Computed values

At the GFN1-xTB (tight binding) level, ordered Hf0.25Ti0.75O2 [Cm, no. 8] (remark: doubtful) shows a calculated Eg of 1.90 eV.
Experiment gives ZnBi2O6 (P42/mnm) a band gap of 1.8 eV (approximate, n-type conducting). At the HSE06 level, ZnBi2O6 [Pmn21, no. 31] shows a calculated Eg of 0.65 eV.
As measured, Si3N4 (amorphous) has a band gap of 5.0 eV (stoichiometric). According to HSE06@PBE, β-silicon nitride [P63/m, no. 176] has a calculated Eg of 5.72 eV.
According to HSE06@PBE, calcite-type gallium borate [R-3c, no. 167] (ε_biax = +2% in the (10-10) plane) has a calculated Eg of 5.71 eV.
According to HSE06@PBE, SnSi2O6 [C222, no. 21] (uniaxial strain ε = +1% along [010]) has a calculated Eg of 5.13 eV.
According to PBEsol, MoFeCu2 [Pmmm] (on the lattice of MoFePt2) has a calculated Eg of 0.00 eV.
At the r²SCAN+rVV10 level, MgBi2SnO6 [Cm, no. 8] shows a calculated Eg of 3.15 eV.
At the HSE06@PBE level, GeSi7C8 [P3m1] (-0.75% uniaxial strain along [0001]) shows a calculated Eg of 2.94 eV.
When unstrained Te (hexagonal, P3121) is measured, the band gap is 0.32 eV (electrical conductivity). At the PBE+D3(BJ) level, trigonal tellurium [P3121, no. 152] (ε_biax = +1.2% in the (0001) plane) (remark: doubtful: the gap is so narrow that the bands may be crossed or inverted) shows a calculated Eg of 0.07 eV.
At the HSE06@PBE level, BaCdAs2O7 [P-1, no. 2] (ε_biax = +3% in the (001) plane) shows a calculated Eg of 4.26 eV.
At the B3LYP level, TiSi2O6 [C2, no. 5] (uniaxial strain ε = +2% along [010]) shows a calculated Eg of 6.39 eV.
According to rSCAN, Ga7Te10 [R32, no. 155] (at 4 gigapascals) has a calculated Eg of 1.05 eV.
At the GW (G₀W₀@PBE) level, ordered Al0.5Ga0.5P0.75As0.25 [Pm, no. 6] shows a calculated Eg of 1.92 eV.
At the PBE0 level, ordered AlAs0.25Sb0.75 [Cm, no. 8] (ε_biax = +0.75% in the (010) plane) shows a calculated Eg of 2.05 eV.
At the HSE06@PBE level, ordered In0.5Ga0.5P0.5As0.5 [R3m, no. 160] (ε_biax = -2% in the (0001) plane) shows a calculated Eg of 0.90 eV.
According to PBE, ordered GaP0.75Sb0.25 [R3m, no. 160] has a calculated Eg of 0.00 eV.
At the r2SCAN level, LaP5 [P21/m] (remark: doubtful: so small a gap may close between the k-points) shows a calculated Eg of 0.06 eV.
According to TPSS, Hf2TaNi2Si3 [Cm] (-0.8% biaxial strain in the (001) plane) has a calculated Eg of 0.00 eV.
According to HSE06@PBE, Ga2AlP2As [P3m1, no. 156] (at 4 gigapascals) has a calculated Eg of 2.06 eV.
When Mg0.5Zn0.5O (alloy) is measured, the band gap is 4.5 eV (film). At the HSE06@PBE level, ordered Mg0.5Zn0.5O [P3m1, no. 156] (ε = -3% along [0001], all other strain components zero) shows a calculated Eg of 3.60 eV.
According to LDA, a sheet of SnGeS2 (on the lattice of SnGeSe2) has a calculated Eg of 1.48 eV.
According to PBE, Si2CO6 [C2] (+2.4% uniaxial strain along [010], other dimensions held) has a calculated Eg of 6.37 eV.
At the PBEsol level, SrYbMg4Sb4 [P2/m, no. 10] (remark: doubtful) shows a calculated Eg of 0.00 eV.
According to LAK, SrInBi [P63/mmc] has a calculated Eg of 0.00 eV.